DFT results

crystal	space group	case	method	remark	result	experiment
Co2RuO4	Imma	-	PBE	-	a-axis length 5.557 angstrom; lattice parameter b 5.957 angstrom; lattice parameter c 8.626 angstrom; D_calc 6.581 g/cm^3; average nearest-neighbor distance 1.953 angstrom	-
ordered W0.5Mo0.5S2	P-6m2	+2.4% biaxial strain in the (0001) plane	GFN1-xTB (tight binding)	doubtful: it relaxed to a cell whose proportions differ from the given one's by over 8%	hole conductivity effective mass (directional harmonic mean) 0.652 m₀; energy relative to the unstrained structure 12.69 meV/atom; direction-averaged in-plane stress σ_ip (positive for tension) 4.738 GPa	-
NbSeTe	-	sheet, -1% biaxial strain in its plane	PBE	-	calculated electronic band gap 0.00 eV	-
tetragonal perovskite SrZrO3	-	+1.2% biaxial strain in the (001) plane	PBEsol	-	energy relative to the unstrained structure 3.321 meV/atom; direction-averaged in-plane stress σ_ip (positive for tension) 3.372 GPa	-
ordered In0.5Ga0.5Se0.5Te0.5	Amm2	-	PBE	-	formation energy per atom -0.39 eV atom⁻¹	-
Si4C	C2/m	-	PBEsol	-	a-axis length 11.74 angstrom; lattice parameter b 3.606 angstrom; lattice parameter c 8.709 angstrom; D_calc 2.569 g/cm^3; average nearest-neighbor distance 2.063 angstrom; lattice angle β of the conventional cell 119.3 °	-
Hf2ZrS2Se4	-	sheet, +1.5% uniaxial strain in its plane, at right angles to a shortest lattice vector	r2SCAN	doubtful	VBM depth below vacuum 6.11 eV	-
fcc Ir	Fm-3m	-	SCAN	-	near-Fermi-level density of states (DOS, window half-width ≈ 0.2 eV) 0.769 states/eV per atom; average electron speed at the Fermi level 8.996 10⁵ m/s; VRH shear modulus G 270.8 GPa; polycrystalline Young's modulus (Hill) 664.8 GPa; single-crystal elastic constant C11 715.2 GPa; single-crystal elastic constant C12 251.9 GPa	shear modulus = 217 GPa, Young's modulus = 528 GPa (fcc), C11 = 600 GPa (fcc, 298 K, adiabatic), C12 = 242 GPa (single crystal, 300 K)
MoSiC2	R3m	-	PET-MAD-S 1.6 (machine-learned potential)	-	formation energy per atom 0.19 eV atom⁻¹	-
La11Ni4In9	Cmmm	+3.38% shear strain between [001] and [010]	MACE-MPA-0 (machine-learned potential)	-	energy relative to the unstrained structure 2.859 meV/atom; τ_shear 0.972 GPa	-
MgZn4CdO6	P3m1	-0.8% biaxial strain in the (0001) plane	PBE	-	energy relative to the unstrained structure 0.955 meV/atom; direction-averaged in-plane stress σ_ip (positive for tension) -1.481 GPa	-
HfZr2GeO8	P-4m2	at 16 GPa	PBEsol	-	relative volume variation -7.062 %	-
ordered PtGe0.5Si0.5	Pmn2_1	-1% biaxial strain in the (010) plane	PBE	-	a-axis length 3.616 angstrom; lattice parameter b 5.867 angstrom; lattice parameter c 6.032 angstrom; D_calc 12.74 g/cm^3; average nearest-neighbor distance 2.488 angstrom; shortest bond length from Ge to its first coordination sphere 2.531 angstrom	-
ordered PbZr0.5Ti0.5O3	I4mm	-	SCAN	-	calculated electronic band gap 2.66 eV	-
CsGaTe2	C2/c	-2% biaxial strain in the (010) plane	PBEsol	-	a-axis length 11.59 angstrom; lattice parameter b 12.07 angstrom; lattice parameter c 17.50 angstrom; D_calc 5.037 g/cm^3; average nearest-neighbor distance 2.897 angstrom; shortest bond length from Ga to its first coordination sphere 2.601 angstrom	-
Ga2AlPAs2	Imm2	-	PET-OMat-S (machine-learned potential)	-	formation energy per atom -0.41 eV atom⁻¹	-
TiSeTe	-	sheet	PBE	-	average in-plane Young's modulus of the sheet 51.33 N/m	-
Sc2In2YN5	Imm2	-	mBJ	-	calculated electronic band gap 1.90 eV	-
Mn2PCl	P-6m2	-	MACE-MPA-0 (machine-learned potential)	-	VRH shear modulus G 12.02 GPa; polycrystalline Young's modulus (Hill) 33.23 GPa	-
Cu2PtNi	P3m1	-	PBE	-	volume per atom 12.9 A^3/atom	-
CoIr	P-3m1	-	MACE-MPA-0 (machine-learned potential)	-	formation energy per atom 0.06 eV atom⁻¹	-
Sc4GeO8	C2/m	-	SevenNet-l3i5+D3(BJ) (machine-learned potential)	-	volume per atom 12.1 A^3/atom	-
VBrCl	Cm	+1% uniaxial strain along [100], other dimensions held	PBE+D3(BJ)	-	net magnetic moment μ 0.00 μ_B/atom	-
Hf4CN3	Cmmm	-	MACE-MPA-0 (machine-learned potential)	-	volume per atom 11.8 A^3/atom	-